r2SCAN+rVV10 gives one adsorbed Ge atom on the bare (110) surface of GaAs an adatom–Ga bond length (shortest) at the lowest-barrier diffusion transition state of 2.60 Å, a saddle-point height over the outermost atom of the clean surface, lowest-energy hopping path of 1.34 Å, a Bader charge at the saddle point of the lowest-barrier hop of 0.21 e and a size of the adatom's Hirshfeld spin moment at the activated state of the easiest hop of 0.05 μ_B.